First-principles data

With GGA-PBEsol, we obtain for YPd5Te [P4/mmm] a formation energy of -0.62 eV/atom.

With r²SCAN, we obtain for Hf3Ta2RuN6 [P3m1] a formation energy of -1.21 eV/atom.

With PET-OMat-S (machine-learned potential), we obtain for CaBa$_{2}$As$_{2}$ [Cmc2$_{1}$, no. 36] a formation energy of -1.12 eV/atom.

With HSE, we obtain for Zn$_{6}$Au$_{2}$Mg [C2/m, no. 12] (remark: doubtful: it includes the strain energy of another functional's geometry) a formation energy of -0.17 eV/atom.

With SCAN, we obtain for AgCa$_{2}$ [I4/mcm, no. 140] (remark: doubtful: it includes the strain energy of another functional's geometry) a formation energy of -0.26 eV/atom.

With HSE, we obtain for HfTaCa$_{2}$O$_{6}$ [R3, no. 146] (remark: doubtful: it includes the strain energy of another functional's geometry) a formation energy of -3.11 eV/atom.

With MACE-MPA-0+D3(BJ) (machine-learned potential), we obtain for Ba2Pd2SeS3 [Ima2] a formation energy of -1.27 eV/atom.

With r²SCAN, we obtain for AgKCl$_{3}$ [C2/c, no. 15] a formation energy of -1.22 eV/atom.

Calculations on NbIn$_{2}$SbO$_{8}$ [P2, no. 3] with LAK yield a formation energy of -2.24 eV/atom.

With MS2, we obtain for MgCdHg2Se4 [P3m1] (remark: doubtful: it includes the strain energy of another functional's geometry) a formation energy of -0.56 eV/atom.

Calculations on Al$_{5}$Te$_{6}$ [C2/m, no. 12] with r²SCAN-L yield a formation energy of -0.33 eV/atom.

Calculations on Sn$_{3}$Zn$_{6}$In$_{2}$Sr$_{4}$Ge$_{5}$ [Fmm2, no. 42] with r²SCAN+SOC (remark: doubtful: it includes the strain energy of another functional's geometry) yield a formation energy of -0.37 eV/atom.

Calculations on Mo$_{2}$SnSe$_{2}$Te$_{4}$ [P3m1, no. 156] with rVV10 yield a formation energy of -0.11 eV/atom.

With r²SCAN, we obtain for In$_{4}$AuIrBa$_{2}$ [Amm2, no. 38] a formation energy of -0.57 eV/atom.

Calculations on Al$_{2}$Ga$_{3}$N$_{3}$P$_{2}$ [Cm, no. 8] with r²SCAN yield a formation energy of -0.67 eV/atom.

Calculations on Ca$_{4}$Sr$_{4}$Ba [I4/mmm, no. 139] with TM (remark: doubtful: it includes the strain energy of another functional's geometry) yield a formation energy of 0.02 eV/atom.

With GGA-PBEsol, we obtain for Hf$_{2}$La$_{2}$SiO$_{9}$ [C2/m, no. 12] a formation energy of -3.48 eV/atom.

With PET-OMat-S (machine-learned potential), we obtain for W$_{7}$Ge [I4/mmm, no. 139] a formation energy of 0.17 eV/atom.

With PET-MAD-S 1.6 (machine-learned potential), we obtain for BaCF [C2/m] a formation energy of -2.19 eV/atom.

With PET-OMAD-S (machine-learned potential), we obtain for SnAu$_{4}$Sr [F$\bar{4}$3m, no. 216] a formation energy of -0.42 eV/atom.

Calculations on AlScYLaO$_{6}$ [R3, no. 146] with LDA (remark: doubtful: it includes the strain energy of another functional's geometry) yield a formation energy of -3.79 eV/atom.

Calculations on Ni$_{4}$Fe$_{5}$Si$_{3}$ [Imm2, no. 44] with GGA-PBEsol yield a formation energy of -0.34 eV/atom.

With r²SCAN+D3(BJ), we obtain for In$_{2}$ScS$_{4}$ [R$\bar{3}$m, no. 166] a formation energy of -1.20 eV/atom.

With r²SCAN, we obtain for Au$_{2}$CuSb [Pmmm, no. 47] a formation energy of 0.16 eV/atom.